DFT results

Compound & Space group & Case & Theory & Remark & Energy of the CO2 dissociation transition state with the r2SCAN functional [eV] \\
\hline
Zn2SnSiAs4(100) surface & I-4, #82 & - & r2SCAN meta-GGA & on (100), C next to Sn and Zn, O to Sn, at a higher saddle than the lowest, with the bond at 1.27 Å & 0.82 \\
CuAu-ordered In0.5Ga0.5Sb(112) surface & P-4m2, #115 & - & r2SCAN meta-GGA & on (112), C nearest to Sb, O to Ga and Sb, at a higher saddle than the lowest, with the bond at 1.60 Å & 1.89 \\
MnFe2Ga3 & Cmmm & (131) surface & r2SCAN meta-GGA & on (131), C next to Fe, O to Fe and Ga, at a higher saddle than the lowest, with the bond at 1.57 Å & 0.51 \\